We ran HSEsol+SOC on a film, in (10-11) orientation, of LaZn2As2 (lanthanum zinc arsenide) (thickness ≈ 10 Å, indices referred to the ordered cell) and found that its workfunction is 3.34 eV.
We ran WC on the (10-10) surface plane of Ca2Cu3Zn intermetallic (P63/mmc) (9.2 Å thick) and found that its workfunction is 1.64 eV.
We ran vdW-DF-cx on CoGe2PdSi2 (11-20) (R3m) (4.0 Å thick) and found that its workfunction is 4.47 eV.
When NiP2Si (11-20) (P3m1) (8.6 Å thick) is calculated with HSE06 hybrid DFT, the workfunction is 5.20 eV.
We ran DFT-LDA on the (0001) surface plane of Ca3WN3 (calcium tungsten nitride) (P63/m) (7.5 Å thick) and found that its workfunction is 2.05 eV.
We ran r²SCAN+SOC on MnP-type platinum monogermanide (1 1 0) (6.2 Å thick) and found that its workfunction is 4.79 eV.
When As2In3P (10-10) (P-3m1) (6.8 Å thick) is calculated with MS-B86bl, the workfunction is 4.12 eV.
When the (10-10) surface plane of CaCu2Si (calcium copper silicide) (P63/mmc) (7.0 Å thick) is calculated with WC (remark: doubtful), the workfunction is 3.06 eV.
We ran r2SCAN meta-GGA on the (100) surface of IrPdZnSn (I-4m2) (8.3 Å film) and found that its workfunction is 4.55 eV.
When the (10-10) surface plane of YIrBi intermetallic (P-62m) (13.1 Å thick) is calculated with MS0, the workfunction is 3.25 eV.
We ran HSE06 hybrid DFT on the (1 0 1) surface plane of Nb4GaGe (niobium gallium germanide) (P4/mcc) (10.0 Å thick) and found that its workfunction is 3.88 eV.
When the (1 0 0) surface plane of Ti5Si (titanium silicide) (Cmmm) (3.9 Å thick) is calculated with r2SCAN meta-GGA, the workfunction is 3.73 eV.